Formula; System; Method; Remark; Result
non-crystalline In–Ga–Zn oxide with [In]:[Ga]:[Zn] = 4:2:3; "O atom (neighbours Ga at 1.90 Å (which has 4 O), Ga at 1.92 Å (4 O), In at 2.17 Å (3 O); 3.79 Å from the defect) at an O vacancy holding one H (charge 0; as H on metal; the missing O was bonded to 2 In and 1 Zn; nearest metals In at 1.8 Å, Zn at 2.0 Å, In at 2.2 Å, In at 3.5 Å and Ga at 3.5 Å)"; r²SCAN; "a learned potential made the glass; it may ionize in a larger cell; this form is never the stable one in HSE06"; "s-orbital spin population in the atom's PAW sphere 0.004 electrons; p-orbital spin population in the atom's PAW sphere 0.038 electrons"
non-crystalline In–Ga–Zn oxide with [In]:[Ga]:[Zn] = 2:1:1; "In atom (neighbours O at 2.13, 2.16, 2.22, 2.24, 2.25, 2.28 and 2.45 Å; nearest metal Ga at 3.00 Å; 3.58 Å from the defect) at an O vacancy holding one H (charge 0; as H on metal; the missing O was bonded to 3 In and 1 Ga; nearest metals In at 1.8 Å, In at 2.4 Å, Ga at 2.5 Å, In at 3.5 Å and In at 3.6 Å)"; LAK on r2SCAN geometries; "a learned potential made the glass; this form is never the stable one in HSE06"; "s-orbital spin population in the atom's PAW sphere 0.002 electrons; p-orbital spin population in the atom's PAW sphere 0.002 electrons; net spin of d character in the atom's projector augmented-wave sphere 0.001 electrons"
non-crystalline In–Ga–Zn oxide with [In]:[Ga]:[Zn] = 1:1:2; "Zn atom (neighbours O at 1.87, 1.91 and 1.96 Å; nearest metal Ga at 3.02 Å; 2.51 Å from the defect) at an O vacancy holding one H (charge 0; as H on metal; the missing O was bonded to 2 Ga and 1 Zn; nearest metals Ga at 1.9 Å, Zn at 2.5 Å, Ga at 2.7 Å, Zn at 3.1 Å and Zn at 3.2 Å)"; r²SCAN; "a learned potential made the glass; this form is never the stable one in HSE06"; "s-orbital spin population in the atom's PAW sphere 0.005 electrons; p-orbital spin population in the atom's PAW sphere 0.009 electrons; net spin of d character in the atom's projector augmented-wave sphere 0.008 electrons"
non-crystalline In–Ga–Zn oxide with [In]:[Ga]:[Zn] = 1:3:6; "Zn atom (neighbours O at 1.85, 1.91 and 2.02 Å; H at 1.76 Å; nearest metal Zn at 2.85 Å; 1.76 Å from the defect) at interstitial H (charge 0; as H on metal; nearest metals Zn at 1.8 Å, Zn at 1.8 Å, Ga at 2.4 Å, Ga at 2.7 Å and Zn at 3.0 Å)"; r²SCAN; "a learned potential made the glass; the structure isn't a minimum in HSE06; this form is never the stable one in HSE06"; "s-orbital spin population in the atom's PAW sphere -0.010 electrons; p-orbital spin population in the atom's PAW sphere 0.014 electrons; net spin of d character in the atom's projector augmented-wave sphere 0.056 electrons"